Calculated properties

inverse spinel CoGa₂O₄ [Imma] / PBE+U / static dielectric constant ε0: 12; vs measured: CoGa2O4 (spinel, Fd-3m): static permittivity 9.2
rock salt AgBr / r2SCAN+rVV10 / cell parameter a: 5.735 angstrom; vs measured: a = 5.775 Å